DFT results

1. cubic MgTiAuPd in F4̄3m, cubic: DFT (LDA) DOS near E_F (about ±0.2 eV) 0.852 states/eV per atom, mean carrier speed at the Fermi energy 3.668 10⁵ m/s
2. rhombohedral Sc₂AsTe in R3m, rhombohedral: DFT (r2SCAN) DOS near E_F (about ±0.2 eV) 0.557 states/eV per atom, mean carrier speed at the Fermi energy 3.316 10⁵ m/s, free-carrier plasma energy averaged over all directions 2.880 eV, intraband plasma frequency ω_p (E ∥ ab) 3.390 eV, ω_p ∥ c 1.374 eV, mean ρ_0 × λ over crystal directions 21.76 10⁻¹⁶ Ω m²
3. monoclinic MoTiSiGe₃ in C2, monoclinic: rev-vdW-DF2 DOS near E_F (about ±0.2 eV) 0.440 states/eV per atom
4. orthorhombic NbSi in Pnma, orthorhombic: WC DOS near E_F (about ±0.2 eV) 0.563 states/eV per atom
5. tetragonal TaCu₂Zn₃ in P4/mmm, tetragonal: hybrid DFT (HSE06) DOS near E_F (about ±0.2 eV) 0.280 states/eV per atom
6. orthorhombic YZn₂Si in Amm2, orthorhombic: DFT (r2SCAN) DOS near E_F (about ±0.2 eV) 0.291 states/eV per atom
7. L12 VRh₃, +2.4% uniaxial strain along [001]: GW (G₀W₀@PBEsol) DOS near E_F (about ±0.2 eV) 0.487 states/eV per atom, mean carrier speed at the Fermi energy 5.092 10⁵ m/s
8. tetragonal CoNi₂Ga₃ in P4/mmm, tetragonal, at 8 GPa: DFT (r2SCAN) DOS near E_F (about ±0.2 eV) 0.459 states/eV per atom
9. cubic CuGaSn in F4̄3m, cubic: rev-vdW-DF2 DOS near E_F (about ±0.2 eV) 0.375 states/eV per atom, mean carrier speed at the Fermi energy 11.82 10⁵ m/s
10. cubic TiNbVW in F4̄3m, cubic: HSEsol+SOC DOS near E_F (about ±0.2 eV) 1.258 states/eV per atom, mean carrier speed at the Fermi energy 4.655 10⁵ m/s
11. Cu3AsSe4 in P-43m, at 0.5 GPa: hybrid DFT (HSE06) DOS near E_F (about ±0.2 eV) 0.148 states/eV per atom
12. MoVS2Se2 in P-6m2: DFT-PBEsol DOS near E_F (about ±0.2 eV) 0.403 states/eV per atom, spin polarization near the Fermi level -46.75 %, largest single-site spin moment (m_max) 0.962 μ_B
13. CaPdAuAg in I-4m2: PBEsol+SOC DOS near E_F (about ±0.2 eV) 0.268 states/eV per atom, mean carrier speed at the Fermi energy 8.315 10⁵ m/s
14. rhombohedral Cu₂STe in R3m, rhombohedral: DFT (r2SCAN) DOS near E_F (about ±0.2 eV) 0.710 states/eV per atom
15. InGaTe in P3m1, -1% uniaxial strain along [0001]: DFT-PBEsol DOS near E_F (about ±0.2 eV) 0.335 states/eV per atom, mean carrier speed at the Fermi energy 8.382 10⁵ m/s, E_strained − E_unstrained 0.186 meV/atom, uniaxial tensile stress (negative in compression) -0.192 GPa
16. trigonal Hf₃WAl₂ in P3̄m1, trigonal: DFT-PBEsol DOS near E_F (about ±0.2 eV) 0.274 states/eV per atom, G_VRH 66.75 GPa, Young's modulus (Voigt–Reuss–Hill average) 173.9 GPa, c11 264.5 GPa, c12 109.4 GPa, c13 73.57 GPa
17. rhombohedral Lu₂AsBi in R3̄m, rhombohedral, +2.4% biaxial strain in the (0001) plane, other dimensions held: HISS DOS near E_F (about ±0.2 eV) 0.080 states/eV per atom, E_strained − E_unstrained 14.64 meV/atom, mean in-plane stress σ_∥ (positive = tensile) 3.623 GPa
18. cubic Co₃ZnC in Pm3̄m, cubic: r2SCAN+SOC DOS near E_F (about ±0.2 eV) 0.936 states/eV per atom, largest single-site spin moment (m_max) 1.320 μ_B, largest absolute orbital contribution to an atom's magnetic moment 0.093 μ_B
19. MnSi2 in P4/mmm: MS2 DOS near E_F (about ±0.2 eV) 0.362 states/eV per atom, mean carrier speed at the Fermi energy 2.355 10⁵ m/s, spin polarization near the Fermi level -75.74 %, largest single-site spin moment (m_max) 0.752 μ_B
20. monoclinic MgV₂S₄ in C2/m, monoclinic, on the lattice of MgV2Se4: rev-vdW-DF2 DOS near E_F (about ±0.2 eV) 0.411 states/eV per atom, spin polarization near the Fermi level 60.31 %, largest single-site spin moment (m_max) 1.820 μ_B
21. Ti6Si2P in P-62m: HISS DOS near E_F (about ±0.2 eV) 0.275 states/eV per atom
22. orthorhombic W₂PtAg in Amm2, orthorhombic: hybrid DFT (HSE06) DOS near E_F (about ±0.2 eV) 0.658 states/eV per atom
23. tetragonal CaRu₂GeAs in I4mm, tetragonal: r2SCAN-L DOS near E_F (about ±0.2 eV) 0.556 states/eV per atom
24. tetragonal Ba₂TaSnO₆ in P4/mmm, tetragonal, at 12 GPa: r2SCAN-L DOS near E_F (about ±0.2 eV) 0.294 states/eV per atom